First-principles data

gas-phase reaction SiF3N(CH3)2 → SiF3N(CH2)(CH3) + H; a collision-limit estimate on ωB97M-V//PBE0-D3(BJ) with Lindemann falloff (remark: not checked against measurements); log10 of an upper bound on the rate constant in s⁻¹ (300 °C, in 100 Pa of N2): -18.1
gas-phase reaction Nb(CH3)3Cl2 → Nb(CH3)2Cl2 + CH3; a collision-limit estimate on CCSD(T)//PBE0-D3(BJ) with Lindemann falloff (remark: not checked against measurements); log10 of an upper bound on the rate constant in s⁻¹ (300 °C, in 100 Pa of N2): 1.4
gas-phase reaction SiBr2Cl2 → SiBr2Cl + Cl; a collision-limit estimate on PBE0-D3(BJ) with Lindemann falloff (remark: not checked against measurements); log10 of an upper bound on the rate constant in s⁻¹ (300 °C, in 100 Pa of N2): -22.5
the gas-phase reaction WO2Cl → WO2 + Cl; a collision-limit estimate on r2SCAN-D4//PBE0-D3(BJ) with Lindemann falloff (remark: not checked against measurements); log10 of an upper bound on the rate constant in s⁻¹ (300 °C, in 100 Pa of N2): -30.3
the gas-phase reaction Cu(P(CH3)3)Cp → Cu(P(CH3)3) + Cp; a collision-limit estimate on CCSD(T)//PBE0-D3(BJ) with Lindemann falloff (remark: not checked against measurements); log10 of an upper bound on the rate constant in s⁻¹ (300 °C, in 100 Pa of N2): -16.0
gas-phase reaction CH3C(CH3)2CH3 → CH3C(CH2)(CH3)CH3 + H; a collision-limit estimate on ωB97M(2)//PBE0-D3(BJ) with Lindemann falloff (remark: not checked against measurements); log10 of an upper bound on the rate constant in s⁻¹ (300 °C, in 100 Pa of N2): -20.8
gas-phase reaction N2H4 → NH2NH + H; a collision-limit estimate on ωB97M-V//PBE0-D3(BJ) with Lindemann falloff (remark: not checked against measurements); log10 of an upper bound on the rate constant in s⁻¹ (300 °C, in 100 Pa of N2): -16.8
gas-phase reaction CH2F2 → CHF2 + H; a collision-limit estimate on ωB97M(2)//PBE0-D3(BJ) with Lindemann falloff (remark: not checked against measurements); log10 of an upper bound on the rate constant in s⁻¹ (300 °C, in 100 Pa of N2): -24.7
gas-phase reaction SiH3OCH3 → SiH2OCH3 + H; a collision-limit estimate on CCSD(T)//PBE0-D3(BJ) with Lindemann falloff (remark: not checked against measurements); log10 of an upper bound on the rate constant in s⁻¹ (300 °C, in 100 Pa of N2): -18.3
gas-phase reaction CHCCHCCCHCHO → CHCCHCCCHCO + H; a collision-limit estimate on ωB97M-V//PBE0-D3(BJ) with Lindemann falloff (remark: not checked against measurements); log10 of an upper bound on the rate constant in s⁻¹ (300 °C, in 100 Pa of N2): -10.2
the gas-phase reaction AlH2(CH3O) → AlH2 + CH3O; a collision-limit estimate on CCSD(T)//PBE0-D3(BJ) with Lindemann falloff (remark: not checked against measurements); log10 of an upper bound on the rate constant in s⁻¹ (300 °C, in 100 Pa of N2): -26.5
gas-phase reaction SiH3OCH(CH2N(CH3)2)(CH3) → CH3N(CH2)CH3 + SiH3OCHCH3; a collision-limit estimate on PBE0-D3(BJ) with Lindemann falloff (remark: not checked against measurements); log10 of an upper bound on the rate constant in s⁻¹ (300 °C, in 100 Pa of N2): -7.1
gas-phase reaction NbI3 → NbI2 + I; a collision-limit estimate on PBE0-D3(BJ) with Lindemann falloff (remark: not checked against measurements); log10 of an upper bound on the rate constant in s⁻¹ (300 °C, in 100 Pa of N2): -12.5
gas-phase reaction W((CH3)3CN)2(N(CH3)2)2 → W((CH3)3CN)2(N(CH3)2) + N(CH3)2; a collision-limit estimate on ωB97M(2)//PBE0-D3(BJ) with Lindemann falloff (remark: not checked against measurements); log10 of an upper bound on the rate constant in s⁻¹ (300 °C, in 100 Pa of N2): -12.3
gas-phase reaction Al(N(CH3)2)2(EtCp) → Al(cyclo[C(CH2CH2)CHCHCHCH])(N(CH3)2) + HN(CH3)2; transition-state theory on PBE0-D3(BJ) with Lindemann falloff (remark: the same calculation in ωB97M-V missed its lab check on main-group rates; a bond opens before this saddle, over an unknown barrier); log10 of an upper bound on the rate constant in s⁻¹ (300 °C, in 100 Pa of N2): -0.4
gas-phase reaction NbBr4 → NbBr3 + Br; a collision-limit estimate on CCSD(T)//PBE0-D3(BJ) with Lindemann falloff (remark: not checked against measurements); log10 of an upper bound on the rate constant in s⁻¹ (300 °C, in 100 Pa of N2): -14.2
gas-phase reaction CH2CHNCH2 → CH2CH + CH2N; a collision-limit estimate on CCSD(T)//PBE0-D3(BJ) with Lindemann falloff (remark: not checked against measurements); log10 of an upper bound on the rate constant in s⁻¹ (300 °C, in 100 Pa of N2): -14.4
gas-phase reaction RuCp2 → Ru(cyclo[CCHCHCHCH])Cp + H; a collision-limit estimate on PBE0-D3(BJ) with Lindemann falloff (remark: not checked against measurements); log10 of an upper bound on the rate constant in s⁻¹ (300 °C, in 100 Pa of N2): -24.4
gas-phase reaction CH3CH2CH2CH2CH3 → CH3CH2CH2 + C2H5; a collision-limit estimate on ωB97M-V//PBE0-D3(BJ) with Lindemann falloff (remark: not checked against measurements); log10 of an upper bound on the rate constant in s⁻¹ (300 °C, in 100 Pa of N2): -12.4
the gas-phase reaction HCHO → HCO + H; a collision-limit estimate on CCSD(T)//PBE0-D3(BJ) with Lindemann falloff (remark: not checked against measurements); log10 of an upper bound on the rate constant in s⁻¹ (300 °C, in 100 Pa of N2): -22.3
gas-phase reaction WOI4 → WOI3 + I; a collision-limit estimate on CCSD(T)//PBE0-D3(BJ) with Lindemann falloff (remark: not checked against measurements); log10 of an upper bound on the rate constant in s⁻¹ (300 °C, in 100 Pa of N2): 3.5
the gas-phase reaction Ir(CH2CHCHCH2)Cp → Ir(CH2CHCHCH)Cp + H; a collision-limit estimate on PBE0-D3(BJ) with Lindemann falloff (remark: not checked against measurements); log10 of an upper bound on the rate constant in s⁻¹ (300 °C, in 100 Pa of N2): -19.2
gas-phase reaction CH2NCCH → CH2N + CHC; a collision-limit estimate on ωB97M(2)//PBE0-D3(BJ) with Lindemann falloff (remark: not checked against measurements); log10 of an upper bound on the rate constant in s⁻¹ (300 °C, in 100 Pa of N2): -23.6
gas-phase reaction HfCl3 → HfCl2 + Cl; a collision-limit estimate on CCSD(T)//PBE0-D3(BJ) with Lindemann falloff (remark: not checked against measurements); log10 of an upper bound on the rate constant in s⁻¹ (300 °C, in 100 Pa of N2): -30.2